Computed values

bixbyite In2O3 (Ia-3, No. 206), Ga_In–V_In, on In bonded to 6 O at 2.19 Å on average and In bonded to 6 O at 2.19 Å on average, magnetization 2 μB per cell at charge +1 and 1 μB per cell at charge 0 / DD-r2SCAN (remark: the same atoms are lower as another defect; such values missed their lab check) / vertical emission energy if radiative (electron capture at charge +1) 0.93 eV / vertical photoionization energy (electron release from charge 0) 3.18 eV
4H-SiC, N_C–V_Si, at the h site of C and the k site of Si, spin moment 2 μB in charge state -1 and 1 μB in charge state -2 / DFT-HSE06 (remark: such energies were too low in their lab check) / vertical emission energy if radiative (electron capture at charge -1) 0.51 eV / vertical photoionization energy (electron release from charge -2) 1.16 eV / vertical emission energy if radiative (hole capture at charge -2) 1.98 eV / vertical photoionization energy (hole release from charge -1) 2.63 eV
zincblende ZnS (F-43m, No. 216), Ge_Zn center, μ_tot(q = +2) = 0 μB, μ_tot(q = +1) = 1 μB / HISS (remark: such values missed their lab check) / vertical emission energy if radiative (electron capture at charge +2) 0.94 eV / vertical photoionization energy (electron release from charge +1) 2.77 eV / vertical emission energy if radiative (hole capture at charge +1) 1.15 eV / vertical photoionization energy (hole release from charge +2) 2.98 eV
α-Al2O3, Co_Al center, N↑ − N↓ equivalent to 2 μB at q = 0 and 3 μB at q = -1, higher-lying local minimum at q = 0 / DFT-HSE06 (remark: a lower electronic state was found; such energies were too low in their lab check) / vertical emission energy if radiative (electron capture at charge 0) 4.09 eV / vertical photoionization energy (electron release from charge -1) 6.82 eV / vertical emission energy if radiative (hole capture at charge -1) 1.29 eV / vertical photoionization energy (hole release from charge 0) 4.02 eV